DFT results

HISS predicts that one F atom replacing one O atom in a-InGaZnO4 at a reduced density of 4.75 g/cm³ (Fermi level at the conduction band edge, reference states ½F2 and ½O2, oxygen site with original nearest neighbors Ga (1.83 Å) and In (2.10, 2.21 Å)) (remark: a learned potential made the glass; not checked against measurements; one site in one model; includes a lasting rearrangement of the glass) has an E^f (q = -1) of -0.01 eV.

HSE06 ΔSCF on r2SCAN geometries predicts that an O atom (of a hydroxyl; neighbours Ga at 1.85 Å (which has 4 O), Zn at 1.95 Å (4 O); H at 1.008 Å; 1.01 Å from the defect) at interstitial H (charge -1; as a hydroxyl; nearest metals Zn at 2.4 Å, Ga at 2.5 Å, Zn at 2.6 Å, Ga at 2.7 Å and Zn at 2.7 Å) in amorphous InGaZnO_x (In/Ga/Zn molar ratio 1/2/1) (remark: a learned potential made the glass; it may ionize in a larger cell; metals trap two of the electrons, and in HSE06 such forms are almost never as stable as charge +1; without the cell's charged background, about 0.2 eV higher per unit of positive charge) has a ΔBE(O 1s) relative to the O mean in the defect-free film of 0.32 eV.

r2SCAN+rVV10//rev-vdW-DF2 predicts that ZnF2* → ZnF* + F* on W(110) (remark: the same calculation in rev-vdW-DF2 missed its lab check; no saddle, as the path falls straight to the products; the top lies below the separated reactants or products) has a barrier along the proposed path, relative to the gas-phase reactant of -3.01 eV.

a collision-limit estimate on ωB97M-V//PBE0-D3(BJ) gives the gas-phase reaction ScCl2(OEt) → ScCl2 + OEt (remark: not checked against measurements; unsure, as CCSD(T) disagrees) a log10 of an upper bound on the high-pressure rate constant in s⁻¹ at 200 °C of -33.9, a log10 of an upper bound on the high-pressure rate constant in s⁻¹ at 300 °C of -24.7 and a log10 of an upper bound on the high-pressure rate constant in s⁻¹ at 400 °C of -18.3.

RPBE//rev-vdW-DF2 gives CH2C(C)O adsorbed on Rh(111) (remark: the same calculation in rev-vdW-DF2 missed its lab check) a formation energy relative to CH4(g), H2O(g) and H2(g) of 5.17 eV.

r²SCAN gives a Ta vacancy in a stack of amorphous HfO2 between TaN(001) electrodes (in the interfacial atomic layer of the electrode at interface 1, 5 N and 1 O nearest neighbours, areal density 8.0×10¹³ cm⁻²) (remark: one site in one model; the oxide holds a little charge at the Fermi level; only its sign was checked against measurements) an electron barrier shift (positive for an increase in effective work function) of 0.09 eV.

transition-state theory on r2SCAN+rVV10 (no better than guessing on published processes) predicts that the initial uptake of bis(tert-butylimido)bis(dimethylamido)molybdenum after the inhibitor ethanol (100 Pa; a full layer wherever it stays) on bare Mo(110) versus amorphous Si3N4 with 4.3 NH2 and 4.3 NH per nm² (precursor at 10 Pa) (remark: this method missed its lab check on sticking probabilities; first steps on ideal surfaces, not a film's selectivity; one patch of a glass that a learned potential made; the limits are for a further step that takes 1 s or no time; the slab has a lower form; this approach missed its lab check on selectivity; uptake on Mo(110) is rough; uptake on Si3N4 is rough) has a lower bound on the uptake rate on Mo(110) relative to that on Si3N4 at 150 °C, as log10 of -32.8, a lower bound on the uptake rate on Mo(110) relative to that on Si3N4 at 250 °C, as log10 of -26.9, a lower bound on the uptake rate on Mo(110) relative to that on Si3N4 at 350 °C, as log10 of -23.1, an upper bound for the uptake rate on Mo(110) relative to that on Si3N4, as log10, at 150 °C of -16.4, an upper bound for the uptake rate on Mo(110) relative to that on Si3N4, as log10, at 250 °C of -13.5 and an upper bound for the uptake rate on Mo(110) relative to that on Si3N4, as log10, at 350 °C of -11.5.

harmonic transition-state theory on r2SCAN+rVV10//rev-vdW-DF2 predicts that SiHBr* → SiH* + Br* on Mo(321) (remark: the same calculation in rev-vdW-DF2 missed its lab check on barriers; no saddle, as the path falls straight to the products) has a log10 of the rate constant of the forward reaction in s⁻¹ at 200 °C of 11.0, a log10 of the rate constant of the forward reaction in s⁻¹ at 300 °C of 11.2, a log10 of the rate constant of the forward reaction in s⁻¹ at 400 °C of 11.3 and a log10 of the site-normalized backward rate constant in s⁻¹ at unit coverages, 300 °C of 0.1.

GGA-PBEsol predicts that elemental iron in #229 (under (112)[-1-11] shear, all other stress components relaxed) has a minimum eigenvalue of the acoustic tensor at 17.5% shear strain of 9.1 GPa.

binary-encounter-Bethe (BEB) theory on Hartree-Fock orbitals with an ωB97M-V threshold predicts that gaseous InH3(py) (name: trihydrido(pyridine)indium) (remark: not checked against measurements) has a total electron ionization cross section at 70 eV of 16.7 Å², a total electron ionization cross section at 100 eV of 16.4 Å², a total electron ionization cross section at 200 eV of 13.2 Å², a total electron ionization cross section at 500 eV of 7.92 Å² and a total electron ionization cross section at 1000 eV of 4.86 Å².

ωB97X-D3(BJ) predicts that gaseous Si(OH)2(OMe)⁻ (singlet, anion of: dihydroxo(methoxo)silicon) has a Hirshfeld charge on Si of -0.06 e, a lowest Hirshfeld charge on a single hydroxo ligand of -0.29 e, a most positive Hirshfeld partial charge on a single hydroxide ligand of -0.28 e and a Hirshfeld charge on the methoxy ligand of -0.37 e.

transition-state theory on r2SCAN+rVV10 gives bis(ethylcyclopentadienyl)ruthenium adsorbed on a full inhibitor layer of acetic acid (bound by AcOH + OH* → C2H3O2* + H2O; 3.9 per nm²) on a-Ta2O5 (4.7 OH/nm²) (A = 1.27 nm² per cell) (remark: not checked against measurements; one patch of a glass that a learned potential made; the slab has a lower form; with estimated vibrations) an Arrhenius parameter E_a of molecular desorption at 250 °C of 0.73 eV, a log10(A_des / s⁻¹) for molecular desorption at 250 °C of 18.2, a log10[k_des,mol (s⁻¹)] at 150 °C of 9.5, a log10[k_des,mol (s⁻¹)] at 250 °C of 11.2 and a log10[k_des,mol (s⁻¹)] at 350 °C of 12.3.

transition-state theory on r2SCAN-D4//PBE0-D3(BJ) predicts that the gas-phase reaction Al(NEtMe)3 + H2S → Al(NEtMe)2(SH) + HNEtMe (remark: not checked against measurements; the reactants first form a complex; the barrier from the reactants' complex may be much higher) has a log10 of the reaction frequency per molecule (s⁻¹) in 100 Pa of co-reactant at 200 °C of 4.6, a log10 of the reaction frequency per molecule (s⁻¹) in 100 Pa of co-reactant at 300 °C of 4.1 and a log10 of the reaction frequency per molecule (s⁻¹) in 100 Pa of co-reactant at 400 °C of 3.8.

transition-state theory on r2SCAN+rVV10 gives the reaction [CH3O3S]* + HfCl4 → Cl* + [CH3O3S]HfCl3* at a full inhibitor layer of methanesulfonic acid (bound by MeSO3H → CH3SO3* + ½ H2; 5.4 per nm²) on Cu(111) (clean surface) (lateral cell area 1.48 nm², under 10 Pa of gas) (remark: not checked against measurements; the reference layer relaxed to a lower form; with estimated vibrations) a log10 of the pre-exponential factor for the reaction from the adsorbed state in s⁻¹ at 250 °C of 13.1 and a base-10 logarithm of the unimolecular rate constant from the adsorbed state in s⁻¹ at 250 °C of 1.8.

HSE predicts that the Rh(Hf) defect in monoclinic hafnium(IV) oxide (overall spin moment 1 μB when the defect charge is -2, 0 μB when it is -3, metastable arrangement when it is -3) (remark: a lower electronic state was found; the host also self-traps holes; such energies were too low in their lab check) has a vertical transition energy for radiative hole capture, initial charge state -3 of 2.71 eV.

r2SCAN+rVV10 predicts that HfO2 in the orthorhombic Pbcn structure with 12.5% Al and 12.5% Nb substitution on the cation sublattice (zero stress, one Hf24Al4Nb4O64 special quasirandom structure (SQS)) has an effective coordination number of oxygen of 2.8 and a mean bond length around O of 2.040 Å.

ωB97M-V//ωB97X-D3(BJ) gives gaseous Ru(MeCp)(dmpd) (name: (2,4-dimethylpentadienyl)(methylcyclopentadienyl)ruthenium) a weight of Ru-centered 4d orbitals in the vertical-ionization hole orbital of 79 %, a weight of C-centered 2p orbitals in the vertical-ionization hole orbital of 16 % and a r_rms of the orbital vacated on vertical ionisation of 1.4 Å.

LDA predicts that GaN (wurtzite), Zn content 8.33% and Hf content 8.33% of cation sites (zero stress, one Ga40Zn4Hf4N48 SQS supercell, coherent switching path through the planar layered-hexagonal structure) (remark: not checked against measurements) has a ferroelectric switching barrier of 358.3 meV per formula unit, an energy of the switched state relative to the initial state, with the dopant sites unchanged of 0.4 meV per formula unit and a half of the polarisation reversal 2P_s along the c-axis of 129.9 μC/cm².

r²SCAN gives an O atom (bonded to 1 In and 2 Ga; 2.87 Å from the defect) at an O vacancy (charge 0; the missing O was bonded to 1 In and 3 Ga; nearest metals In at 1.5 Å, Ga at 1.6 Å, Ga at 2.7 Å, Ga at 2.7 Å and Ga at 3.1 Å) in amorphous indium gallium oxide with an atomic In:Ga ratio of 1:1 (remark: not checked against measurements; a learned potential made the glass; includes a lasting rearrangement of the glass; with the core hole its sign may differ) an O 1s XPS binding energy shift (initial-state approximation) referenced to the mean of all O sites in the defect-free film of 0.32 eV and an initial-state chemical shift of the O 1s XPS binding energy from the same atom's defect-free value of 0.01 eV.

ωB97M-V/SMD//B3LYP-D4 gives the intermediate in the aqueous cleavage of the Al-O bond of Al(OH)F(H2O)-OAl(OH)2(H2O) (a cluster model of Al2O3) by HF with H3O⁺ (3 further explicit waters, etchant at 1 mol/L, its parts already together, a path on which the metal first binds the new group; at this point: with the bond whole and a new group other than water on the metal) an Al-O Wiberg bond order (bond to the leaving group) of 0.35, an IAO partial charge of the central Al of 1.52 e and a leaving O atom charge (IAO) of -0.89 e.

r²SCAN predicts that an O atom (bonded to 1 In, 1 Ga and 2 Zn at 1.83 to 2.42 Å) in amorphous InGaZnO_x (In/Ga/Zn molar ratio 3/1/2) (defect-free, melt-quenched sample 6) (remark: such values missed their lab check; a learned potential made the glass; the sign means little, as η is near 1) has a ¹⁷O quadrupole coupling C_Q (eQV_zz/h) of 3.57 MHz and an electric field gradient asymmetry parameter of 0.93.

LAK on r2SCAN geometries predicts that a Zn atom (neighbours O at 1.89, 1.97, 2.07 and 2.10 Å; H at 1.76 Å; nearest metal In at 3.00 Å; 1.76 Å from the defect) at interstitial H (charge 0; as H on metal; nearest metals Zn at 1.8 Å, Zn at 1.8 Å, In at 2.9 Å, In at 3.0 Å and Zn at 3.2 Å) in amorphous indium zinc oxide with an atomic In:Zn ratio of 1:1 (remark: a learned potential made the glass; the structure isn't a minimum in HSE06; the isotropic part lacks core polarization; this form is never the stable one in HSE06) has an isotropic HFCC of ⁶⁷Zn of -29.3 MHz, a zinc-67 principal hyperfine parameter A of smallest magnitude of -8.7 MHz, a ⁶⁷Zn hyperfine tensor eigenvalue of second-largest magnitude of -38.0 MHz and a ⁶⁷Zn HFC tensor principal value of greatest magnitude of -41.3 MHz.

r2SCAN on r2SCAN+rVV10 geometries predicts that intact adsorbed InCl3 on bare CoSi2(111), ending in a Si-Co-Si trilayer (coverage 0.91 per nm²) (remark: at best metastable, as a reacted form is lower) has an electron work function (EWF) with adsorbate of 5.57 eV.

scalar-relativistic r2SCAN gives a two-atom system of uncharged Br and Pd in free space (putative electronic ground state) an excitation energy from the lowest to the next electron configuration found at 1.5 Å of 0.64 eV, an excitation energy from the lowest to the next electron configuration found at 1.6 Å of 0.54 eV, an excitation energy from the lowest to the next electron configuration found at 1.8 Å of 0.25 eV, an excitation energy from the lowest to the next electron configuration found at 2 Å of 0.02 eV and an excitation energy from the lowest to the next electron configuration found at 2.2 Å of 0.12 eV.

ωB97M-V/SMD//B3LYP-D4 with no outer waters gives the formation of [In(C6H15NO3)(H2O)3]³⁺ from [In(H2O)6]³⁺ and C6H15NO3 in aqueous solution with release of 3 H2O (ligand, in any protonation state: triethanolamine) (remark: this method missed its lab check; the method's mean absolute error on like measurements is 8.1 log units) a log K for binding at 25 °C of 13.8 and a ΔG°_rxn(25 °C) of -78.7 kJ mol⁻¹.

transition-state theory on ωB97M-V//r2SCAN+rVV10 predicts that the reaction Ru(tmm)(CO)3 → Ru(tmm)(CO)2* + CO (Ru(tmm)(CO)3 = tricarbonyl(trimethylenemethane)ruthenium) at a full inhibitor layer of acetic acid (bound by AcOH + OH* → C2H3O2* + H2O; 4.5 per nm²), less one molecule per cell, on hydroxylated (-111) surface of monoclinic ZrO2, with 4.5 bridging OH groups per nm² (lateral cell area 1.33 nm², under 10 Pa of gas) (remark: not checked against measurements; with estimated vibrations) has a decadic logarithm of the rate constant for release of the gaseous product from the surface in s⁻¹ at 250 °C of 13.0.

ωB97M-V//ωB97X-D3(BJ) predicts that the gas-phase dissociative electron attachment e⁻ + NiF(dmamp) → NiF + dmamp⁻ (dmamp: 1-dimethylamino-2-methyl-2-propoxo) (remark: not checked against measurements) has a thermochemical threshold E_th(0 K) of 2.61 eV.

HSE06 on r2SCAN geometries gives a Ga atom (bonded to 6 O; 3.34 Å from the defect) at interstitial H (charge -1; as a hydroxyl; nearest metals Zn at 2.4 Å, In at 2.7 Å, In at 2.8 Å, Ga at 2.9 Å and In at 3.1 Å) in amorphous InGaZnO_x (In/Ga/Zn molar ratio 2/2/1) (remark: such values missed their lab check; a learned potential made the glass; metals trap two of the electrons, and in HSE06 such forms are almost never as stable as charge +1) a C_Q(⁷¹Ga) of 6.8 MHz.

GGA-PBEsol predicts that amorphous-phase Mo80N20 (formed by rapid cooling of the melt) (remark: a learned potential made the glass) has a typical nearest-neighbour N–N separation of 3.09 Å, a typical N→Mo NN distance of 2.03 Å and a typical nearest-neighbour Mo–Mo separation of 2.58 Å.

scalar-relativistic r2SCAN gives a free pair of neutral krypton atoms (putative electronic ground state) a highest occupied orbital eigenvalue ε_H at 2.2 Å of -5.78 eV, a highest occupied orbital eigenvalue ε_H at 2.4 Å of -6.82 eV, a highest occupied orbital eigenvalue ε_H at 2.6 Å of -7.61 eV, a highest occupied orbital eigenvalue ε_H at 2.8 Å of -8.18 eV, a highest occupied orbital eigenvalue ε_H at 3 Å of -8.60 eV and a highest occupied orbital eigenvalue ε_H at 3.25 Å of -8.96 eV.

r2SCAN on r2SCAN+rVV10 geometries predicts that a C atom (bonded to 2 H and 2 C; one of 2 alike) of intact adsorbed Ru(EtCp)2 on bare Ir(111) slab (at a coverage of 0.98/nm²) (remark: partly dissociated, with a bond stretched by over 18%; at best metastable, as a reacted form is lower; the hole is probably overscreened in this small cell; a charge-transfer final state, so the main line may lie higher) has a C Bader charge (core-hole state, incl. hole charge) of -1.07 e and a screening electrons gained by the adsorbate with the core hole (Bader count, which overstates charge transfer) of 0.44.

r2SCAN+rVV10 predicts that Gd,Ce-codoped t-Hf0.5Zr0.5O2 (P42/nmc) with 6.25% Gd and 3.12% Ce on the cation sublattice and 1.56% of O sites vacant for charge compensation (zero stress, one Zr15Hf14Gd2CeO63 special quasirandom structure (SQS)) (remark: not checked against measurements) has a direction-averaged optical permittivity of 4.96.